Computed values

AlB2-type NbB2 (space group P6/mmm), Te substituting for B, 1 in 16 / PBEsol+DMFT / maximum long-time d-shell magnetic moment in the paramagnetic phase: 0.057 μ_B / largest instantaneous d-electron local moment: 1.694 μ_B
Co1 Fe1 Ni2 (space group #123), neutral Ni vacancy (V_Ni), supercell size: 32 atoms / PBEsol+DMFT / maximum long-time d-shell magnetic moment in the paramagnetic phase: 2.440 μ_B / largest instantaneous d-electron local moment: 2.703 μ_B
trigonal Se, Mo at a substitutional site (Mo_Se), with 3.7% molybdenum / PBEsol+DMFT / maximum long-time d-shell magnetic moment in the paramagnetic phase: 1.115 μ_B / largest instantaneous d-electron local moment: 2.043 μ_B
Cu3S2Cl2 (space group I213) / PBEsol+DMFT / maximum long-time d-shell magnetic moment in the paramagnetic phase: 0.043 μ_B / largest instantaneous d-electron local moment: 0.532 μ_B / quasiparticle mass enhancement 1/Z: 1.039
PdAg2F5 (space group P-1), neutral Ag vacancy, 32-atom cell / PBEsol+DMFT / maximum long-time d-shell magnetic moment in the paramagnetic phase: 1.557 μ_B / largest instantaneous d-electron local moment: 1.691 μ_B
Ir6 Mn1 W1 (space group #187) / PBEsol+DMFT (remark: not the ground state) / maximum long-time d-shell magnetic moment in the paramagnetic phase: 2.571 μ_B / largest instantaneous d-electron local moment: 3.094 μ_B
S4 Sn1 Ti1 (space group #164), neutral S vacancy (V_S) (site 1 of 4), supercell size: 36 atoms / PBEsol+DMFT / maximum long-time d-shell magnetic moment in the paramagnetic phase: 0.333 μ_B / largest instantaneous d-electron local moment: 1.464 μ_B
211 MAX phase V2AlC, Cu-on-Al substitution (Cu_Al), with 25% copper / PBEsol+DMFT / maximum long-time d-shell magnetic moment in the paramagnetic phase: 0.196 μ_B / largest instantaneous d-electron local moment: 1.801 μ_B
Mn2 Si1 Ta1 (space group #225) / PBEsol+DMFT / maximum long-time d-shell magnetic moment in the paramagnetic phase: 0.402 μ_B / largest instantaneous d-electron local moment: 1.846 μ_B
Fe3Al (space group Fm-3m), Li substituting for Fe (next to 8 Fe), 1 in 24 / PBEsol+DMFT / maximum long-time d-shell magnetic moment in the paramagnetic phase: 2.311 μ_B / largest instantaneous d-electron local moment: 2.605 μ_B
Ga1 O8 V3 (space group #8), Ti-on-vanadium substitution (Ti_V) (site 1 of 3), with 16.7% titanium / PBEsol+DMFT / maximum long-time d-shell magnetic moment in the paramagnetic phase: 0.915 μ_B / largest instantaneous d-electron local moment: 1.598 μ_B
ordered MoVS2.5Se1.5 (space group #1) / PBEsol+DMFT / maximum long-time d-shell magnetic moment in the paramagnetic phase: 0.319 μ_B / largest instantaneous d-electron local moment: 1.810 μ_B
PtNi2B (space group Cmcm) / PBEsol+DMFT / maximum long-time d-shell magnetic moment in the paramagnetic phase: 0.078 μ_B / largest instantaneous d-electron local moment: 1.027 μ_B / quasiparticle mass enhancement 1/Z: 1.333
O8 Sr1 Ti4 (space group #166), Zr-on-Ti substitution (Zr_Ti) (site 1 of 2), 1 out of 8 / PBEsol+DMFT / maximum long-time d-shell magnetic moment in the paramagnetic phase: 0.842 μ_B / largest instantaneous d-electron local moment: 1.377 μ_B
Cr1 F6 K2 Li1 (space group #225) / PBEsol+DMFT / maximum long-time d-shell magnetic moment in the paramagnetic phase: 2.931 μ_B / largest instantaneous d-electron local moment: 3.014 μ_B
Ag2 Ti1 (space group #129) / PBEsol+DMFT / maximum long-time d-shell magnetic moment in the paramagnetic phase: 0.117 μ_B / largest instantaneous d-electron local moment: 1.673 μ_B / quasiparticle mass enhancement 1/Z: 1.121